Formula & Functional & Remark & Si-Cl distance in the transition state (breaking bond) [Å] & Magnitude of the transition state's imaginary frequency (rigid slab) [cm-1] & Net Bader charge on the adsorbate in the transition state [e] & Zero-point correction to the forward barrier [eV] \\
\hline
cleavage of chlorine from surface-bound SiH3Cl, with SiH3 and Cl both staying adsorbed, on Mo5Si3(110) terminated by silicon & rev-vdW-DF2 & a lower path, on which other bonds change too, may exist; it probably has a faster way to split & 2.84 & 167 & -0.73 & -0.03 \\